## O diffusion along the Σ5 (001) twist grain boundary in fcc Cu
r²SCAN results
remark: this method missed its lab check
E<sub>m</sub> of interstitial O along [310]: 0.25 eV
E<sub>m</sub> of interstitial O along [-130]: 0.24 eV